Computed values

Q: What does DFT-LDA give for MoVNb2C4 (space group R3m)?
A: The density of states within about 0.2 eV of the Fermi level is 0.453 states/eV per atom.

Task: estimate the DFT (PBEsol) result for Sn2Si2Ge (space group R3m) (remark: without LO-TO splitting).
Answer: top optical phonon 394 cm⁻¹

Q: What does DFT (PBEsol) give for KAlSe2O8 (space group C2/m)?
A: The energy of formation is -1.43 eV per atom.

Q: What does DFT (PBEsol) give for CuRh2Ta (space group P4/mmm)?
A: The elastic Debye temperature is 406.7 K.

Task: estimate the PET-OMat-S (machine-learned potential) result for Al2NiCo2 (space group R3m).
Answer: volume 11.8 Å³ per atom

Task: estimate the r2SCAN meta-GGA result for PtRuMoNb (space group Pmmm).
Answer: energy of formation -0.35 eV per atom

Task: estimate the DFT (PBEsol) result for Al5PSb4 (space group I-4) (biaxially strained by -1.2% in the (001) plane).
Answer: energy relative to the unstrained cell 2.246 meV/atom and mean in-plane stress, positive in tension -1.091 GPa

Q: What does r2SCAN meta-GGA give for Mg4SSe3 (space group Pm-3m) (at 12 gigapascals) (remark: without LO-TO splitting)?
A: The top optical phonon is 324 cm⁻¹.

Q: What does r2SCAN meta-GGA give for CuNiCaLa (space group Amm2) (remark: doubtful)?
A: The mean Fermi velocity is 3.486 10⁵ m/s.

Q: What does DFT (PBEsol) give for MgYScNi2 (space group I-4m2) (on the lattice of MgYScPt2)?
A: The lowest optical phonon at the zone centre (negative if imaginary) is 68.62 cm⁻¹.

Task: estimate the MACE-MPA-0 (machine-learned potential) result for AlGa3PSb3 (space group Cm) (remark: without LO-TO splitting).
Answer: top optical phonon 375 cm⁻¹

Q: What does vdW-DF2 give for Zn3CaSe4 (space group Pm)?
A: The energy of formation is -1.00 eV per atom.

Q: What does r2SCAN meta-GGA give for WAlScO6 (space group P-31c)?
A: The volume is 10.7 Å³ per atom.

Task: estimate the MEAM (force field) result for MnFe7 (space group Fm-3m).
Answer: lowest optical phonon at the zone centre (negative if imaginary) 97.96 cm⁻¹

Q: What does CHGNet 0.3.0 (machine-learned potential) give for PtAu2 (space group C2/m) (+2.4% uniaxial strain along [100]) (remark: without LO-TO splitting)?
A: The top optical phonon is 113 cm⁻¹.

Q: What does r²SCAN+D3(BJ) give for ZrS2 (space group R-3m) (at 0.5 gigapascals)?
A: The lattice constant a is 3.666 Å, the lattice constant c is 17.68 Å, the density is 3.761 g/cm³, the mean distance to the nearest neighbour is 2.560 Å, the shortest distance from S to its first shell of neighbours is 2.560 Å and the longest distance from S to its first shell of neighbours is 2.560 Å.
Experiment gives ZrS2 (C6 (CdI2 type), P-3m1) at ambient pressure a density of 3.87 g/cm³ (298 K).

Q: What does MACE-MPA-0 (machine-learned potential) give for Ag8Pd (space group I4/mmm)?
A: The volume is 17.6 Å³ per atom.

Q: What does r2SCAN meta-GGA give for CuIrCaSi2 (space group I-4m2)?
A: The resistivity from phonons at 300 K (in the basal plane) is 13.16 μΩ cm, the resistivity from phonons at 300 K (along c) is 15.84 μΩ cm, the electron-phonon coupling constant λ is 0.320 and the electrons' mean free path at 300 K is 9.733 nm.

Q: What does PBEsol+DMFT give for CoFe5 (space group P-62m)?
A: The largest lasting moment of a d shell in the paramagnet is 0.395 μB, the largest instantaneous moment of a d shell is 1.872 μB and the mass enhancement of the quasiparticles is 1.579.

Task: estimate the BEEF-vdW result for ZrPtSn (space group F-43m) (-3% uniaxial strain along [001]).
Answer: energy relative to the unstrained cell 8.974 meV/atom and uniaxial stress, positive in tension -4.381 GPa

Q: What does PET-MAD-S 1.6 (machine-learned potential) give for Ga2ZnPtBa (space group I-4m2)?
A: The volume is 21.7 Å³ per atom.

Q: What does r²SCAN+D3(BJ) give for RhNaK2I4Br2 (space group C2/m)?
A: The energy of formation is -1.36 eV per atom.

Task: estimate the r²SCAN-L result for CuAgBa2S4 (space group C2/m) (fixed Sr2AgCuS4 cell) (remark: doubtful: the gap is so narrow that the bands may be crossed or inverted).
Answer: computed smallest direct gap 0.513 eV

Q: What does DFT (PBEsol) give for VNbCSn (space group P-6m2) (remark: without LO-TO splitting)?
A: The top optical phonon is 659 cm⁻¹.

Task: estimate the r2SCAN meta-GGA result for RbO3 (space group P2_1) (remark: without LO-TO splitting).
Answer: top optical phonon 1081 cm⁻¹

Q: What does DFT-LDA give for PtLaSi (space group I4_1md) (biaxially strained by -0.5% in the (001) plane)?
A: The volume is 21.1 Å³ per atom.

Task: estimate the r²SCAN+D3(BJ)-ATM result for Al2Sc2Y3N7 (space group R-3m).
Answer: mean electron mass 0.30 electron masses

Task: estimate the r2SCAN meta-GGA result for InKO2 (space group P6_3/mmc).
Answer: mean electron mass 0.33 electron masses

Q: What does DFT (PBEsol) give for SnGeC (space group P3m1) (remark: without LO-TO splitting)?
A: The top optical phonon is 694 cm⁻¹.

Q: What does SevenNet-0 (machine-learned potential) give for IrO2 (space group P4_2/mnm) (ε = +2% along [100], all other strain components zero)?
A: The energy relative to the unstrained cell is 3.629 meV/atom and the uniaxial stress, positive in tension is 5.259 GPa.

Task: estimate the DFT (PBEsol) result for Rb4CsH5 (space group R-3m).
Answer: volume 26.9 Å³ per atom

Q: What does MS0 give for Sn2GeSi5 (space group Cmm2)?
A: The volume is 23.7 Å³ per atom.